DFT results

Si vacancy near the interface of SiO2 on Si(001) under 1.5% biaxial tension, at a depth of 7.6 Å in the Si from interface 1, site bound to 4 Si, Fermi energy at the Si valence band edge, Si as reference state / r2SCAN (remark: one site in one model; the defect moves or rebonds away from this site; not checked against measurements) / formation energy (q = -2) 5.04 eV
Co(CO)2* → Co(CO)* + CO* on Si-terminated CoSi2(111) / harmonic transition-state theory on RPBE//rev-vdW-DF2 / base-10 logarithm of the forward reaction rate constant in s⁻¹ at 200 °C 12.4 / base-10 logarithm of the forward reaction rate constant in s⁻¹ at 300 °C 12.5 / base-10 logarithm of the forward reaction rate constant in s⁻¹ at 400 °C 12.5 / 300 °C reverse rate constant per site at unit coverages, log10(k/s⁻¹) 7.5
L12 Al3Li(111) under a thin melt-quenched TiN layer, layer of 43 atoms per nm², mean of 2 samples, 111 Å² surface cell / r2SCAN + Boltzmann transport (remark: this method missed its lab check on pure metals; a learned potential made the layer; so thin a layer can crystallize, which makes the result depend on the cell) / 1 − p, with p the Fuchs specularity parameter (0 for specular reflection) 0.898 / resistivity size-effect coefficient per surface, Δρ × t, thick-film limit 13.01 μΩ cm nm
hexagonal SiC in P63mc, no. 186, Li_i at the (0001) double Shockley stacking fault (2SSF) of type (6,2), polytype 4H, Zhdanov indices listed towards the silicon face, defect charge +1, with respect to its most favourable bulk site on whichever side of the polar fault is lower in energy / PBEsol on rescaled r2SCAN geometries (VASP) (remark: not checked against measurements; uncertain by about 0.01 eV from the potential step across the fault) / relative energy of the site coordinated by 4 C, 2.2 Å from the fault centre towards the anion-terminated face 0.068 eV / relative energy of the site coordinated by 4 C, 4.7 Å from the fault centre towards the anion-terminated face 0.013 eV